Relaxed structures from a DFT study of an N vacancy near the interface of Al2SiO5 on GaN(0001)

They can include metastable forms and reference structures, such as a clean host or a free molecule. Learned potentials proposed many of the starting structures, and made any amorphous part.

A reaction's end (Al30Ga75H6N74O76Si15, charge +1), relaxed in HSE06:
276
Lattice="11.4785 0 0 -0.4415 11.47 0 0.5053 -0.5656 23.5528" pbc="T T T"
N 3.591 0.944 0.03
N 0.465 1.677 0.059
N 2.699 3.986 0.084
N 8.079 5.569 0.084
N 10.286 7.862 0.078
N 7.242 8.617 0.054
N 0.997 10.152 0.053
N 9.383 10.883 0.086
Ga 8.464 0.739 0.493
Ga 5.397 1.512 0.469
Ga 7.578 3.749 0.538
Ga 3.639 7.548 0.527
Ga 10.685 3.018 0.642
Ga 4.512 4.53 0.571
Ga 1.42 5.315 0.626
Ga 9.877 6.021 0.615
Ga 6.698 6.839 0.626
Ga 5.856 9.847 0.554
Ga 2.822 10.572 0.58
Ga 2.237 2.216 0.666
Ga 0.589 8.347 0.659
Ga 8.938 9.094 0.729
Ga -0.331 11.395 0.715
N 8.48 0.699 2.484
N 5.425 1.468 2.45
N 7.611 3.757 2.511
N 4.515 4.515 2.548
N 3.618 7.576 2.536
N 5.855 9.894 2.529
N 2.283 2.224 2.589
N 10.693 2.992 2.593
N 1.427 5.317 2.581
N 9.831 6.055 2.577
N 6.727 6.826 2.589
N 0.565 8.351 2.599
N 2.766 10.643 2.558
N -0.341 11.391 2.639
N 8.949 9.114 2.651
Ga 3.663 0.982 3.112
Ga 5.846 3.252 3.141
Ga 4.091 9.35 3.145
Ga 6.724 0.2 3.156
Ga 0.531 1.715 3.237
Ga 8.915 2.48 3.167
Ga 2.753 4.022 3.175
Ga 11.146 4.779 3.208
Ga 8.051 5.54 3.176
Ga 4.95 6.303 3.163
Ga 1.887 7.078 3.231
Ga 10.277 7.829 3.233
Ga 7.159 8.606 3.207
Ga 1.006 10.131 3.217
Ga 9.357 10.91 3.228
N 6.727 0.187 5.131
N 3.665 1.033 5.051
N 8.929 2.467 5.13
N 5.851 3.261 5.105
N 2.746 4.021 5.139
N 8.053 5.541 5.14
N 4.946 6.313 5.131
N 4.069 9.372 5.143
N 0.546 1.697 5.192
N 11.146 4.764 5.16
N 1.869 7.079 5.185
N 10.276 7.843 5.186
N 7.152 8.61 5.172
N 1.02 10.14 5.2
N 9.384 10.896 5.184
Ga 2.799 10.728 5.601
Ga 5.421 1.49 5.736
Ga 11.593 -0.085 5.835
Ga 8.492 0.694 5.788
Ga 2.314 2.245 5.766
Ga 10.691 2.98 5.779
Ga 7.612 3.751 5.753
Ga 4.516 4.525 5.752
Ga 1.43 5.284 5.787
Ga 9.822 6.043 5.77
Ga 6.71 6.808 5.763
Ga 3.638 7.579 5.791
Ga 0.562 8.352 5.83
Ga 8.926 9.106 5.796
Ga 5.822 9.878 5.791
H 2.972 11.232 7.233
N 8.498 0.667 7.743
N 5.425 1.485 7.693
N 2.293 2.226 7.747
N 10.699 2.948 7.734
N 7.612 3.728 7.711
N 4.502 4.493 7.712
N 1.424 5.265 7.739
N 9.821 6.013 7.716
N 6.696 6.792 7.722
N 3.63 7.514 7.745
N 11.622 -0.139 7.816
N 0.527 8.309 7.786
N 8.912 9.087 7.757
N 5.748 9.862 7.763
Ga 6.712 0.186 8.349
Ga 3.684 1.06 8.344
Ga 8.046 5.522 8.305
Ga 0.527 1.679 8.396
Ga 8.935 2.461 8.372
Ga 5.845 3.262 8.354
Ga 2.747 4.019 8.387
Ga 11.144 4.736 8.354
Ga 4.95 6.239 8.403
Ga 1.866 7.03 8.407
Ga 10.234 7.784 8.369
Ga 7.14 8.57 8.37
Ga 9.347 10.856 8.433
H 2.538 9.908 8.483
Ga 4.12 9.156 8.56
Ga 0.862 10.007 8.62
N 8.061 5.524 10.229
N 6.702 0.202 10.266
N 3.624 0.854 10.289
N 8.943 2.473 10.332
N 5.805 3.237 10.299
N 11.162 4.73 10.303
N 1.888 7.027 10.34
N 10.294 7.782 10.308
N 7.135 8.55 10.307
N 0.494 1.663 10.354
N 2.736 3.973 10.354
N 4.932 6.226 10.362
N 9.297 10.843 10.406
N 4.095 9.244 10.466
N 0.927 10.126 10.583
Ga 5.392 1.437 10.922
Ga 2.279 2.167 10.866
Ga 7.59 3.772 10.856
Ga 9.817 6.005 10.855
Ga 6.713 6.753 10.894
Ga 5.863 9.868 10.945
Ga 8.428 0.703 10.968
Ga 10.695 2.985 10.979
Ga 1.423 5.263 10.973
Ga 0.557 8.258 11.008
Ga 8.904 8.999 11.006
Ga 11.455 -0.073 11.09
Ga 4.494 4.472 11.052
Ga 2.797 10.547 11.121
Ga 3.631 7.461 11.158
H 9.021 8.66 12.493
O 6.018 10.376 12.633
O 2.238 2.046 12.72
O 7.554 3.817 12.7
O 9.784 5.647 12.694
O 6.846 6.398 12.677
O 8.336 1.081 12.831
O 5.434 1.804 12.774
O 0.973 8.124 12.797
O 11.07 0.374 12.916
O 11.108 3.14 12.875
O 4.144 4.14 12.917
O 1.171 5.423 12.867
O 3.557 7.022 12.921
O 3.295 10.468 12.877
Al 7.092 2.25 13.412
Al 0.618 1.766 13.518
Al 11.123 4.809 13.502
Al 8.187 5.416 13.51
Al 3.856 2.23 13.606
Al 2.13 6.625 13.813
Al 9.489 0.189 13.899
O 8.148 10.086 14.016
Si 6.464 10.075 14.114
Si 0.556 8.793 14.215
Al 6.355 7.032 14.284
Si 4.268 4.754 14.449
O 1.343 10.176 14.44
Si 2.867 10.795 14.383
O 10.494 8.863 14.47
O 3.444 0.892 14.649
O 8.127 7.024 14.616
O 5.947 8.64 14.607
O 5.554 5.588 14.829
O 8.778 4.465 14.869
Al 8.837 8.621 14.858
O 7.089 2.401 15.08
O 4.087 3.241 15.134
O 2.944 5.493 15.112
O 1.155 7.52 15.112
O 6.494 -0.293 15.182
O 0.792 1.717 15.186
O 11.198 5.238 15.271
O 9.716 0.772 15.467
O 3.56 10.282 15.835
Si 9.771 4.753 16.034
O 8.615 9.23 16.421
Al 0.095 6.747 16.462
Al 1.081 0.841 16.583
Si 6.676 2.44 16.582
Al 5.619 -0.37 16.66
O 5.314 1.52 16.847
Al 3.64 2.402 16.757
O 10.109 3.373 16.866
O 0.776 10.591 16.875
Al 9.496 1.364 17.02
O 1.772 3.504 16.979
Al 2.776 5.038 16.979
O 9.701 6.113 16.954
O 6.601 3.892 17.224
O 2.704 0.984 17.308
O 1.464 6.175 17.44
O 11.167 8.16 17.403
Al 2.664 10.641 17.386
O 7.783 1.621 17.535
Al 11.713 3.246 17.711
O 3.892 6.613 17.702
O 4.009 3.888 17.75
O 6.709 6.782 17.75
Si 8.151 9.702 17.836
O 6.541 10.136 17.775
O 11.311 1.395 17.881
Si 0.403 9.434 17.968
O 9.377 -0.279 18.228
Al 8.432 6.739 18.232
O 2.032 9.06 18.183
O 4.218 10.801 18.21
Si 5.317 6.901 18.533
Al 2.415 7.33 18.454
Al 5.561 4.09 18.598
O 8.451 8.446 18.822
O 11.322 4.109 19.164
Al 5.444 10.059 19.219
O 11.26 10.208 19.205
Al 10.757 0.153 19.252
O 8.839 5.318 19.272
O 4.966 8.305 19.286
Al 7.543 1.74 19.396
O 9.169 2.552 19.461
O 6.204 2.831 19.647
O 5.373 5.589 19.559
Si 9.769 4.098 19.663
O 7.104 0.091 19.976
O 2.071 6.986 20.061
O 10.69 0.911 20.9
O 5.358 10.027 21.078
O 1.748 -0.36 21.316
O 7.667 1.993 21.347
O 1.423 2.583 21.319
O 10.132 3.828 21.292
O 2.322 4.743 21.314
O 9.397 7.308 21.319
O 4.615 2.642 21.419
O 6.354 7.503 21.359
O 2.932 9.057 21.385
O 8.044 9.853 21.35
Al 9.441 2.155 21.527
Si 6.246 2.955 21.508
O 6.7 4.497 21.506
Al 5.665 5.884 21.51
O 0.305 6.047 21.492
Si 2.408 6.371 21.503
O 4.047 6.689 21.518
Al 4.611 8.443 21.529
O 0.234 8.664 21.472
Si 6.763 10.802 21.474
Al 0.466 4.246 21.581
Al 7.933 8.14 21.703
Al 0.833 1.005 21.755
Al 3.054 3.228 21.79
Si 1.522 9.605 21.827
Si 10.88 7.331 21.874
H 4.042 0.375 22.564
H 8.545 5.02 22.618
H 9.892 10.234 22.622
N 7.186 -0.334 23.248
N 9.469 1.944 23.429
N 6.321 2.71 23.415
N 2.316 6.539 23.38
N 11.693 4.186 23.523
N 5.478 5.731 23.539
N 4.635 8.754 23.504
